Computed values

Task: estimate the r2SCAN+rVV10 result for a single Co adatom on monolayer MoTe2 (remark: the adatom is metastable, as it's lower once it enters or rearranges the surface).
Answer: distance to the nearest Te atom (at its lowest site) 2.36 Å, height above the clean surface's outermost atom (at its lowest site) 0.96 Å, Bader charge (at its lowest site) 0.12 e and magnitude of its Hirshfeld spin moment (at its lowest site) 1.27 μB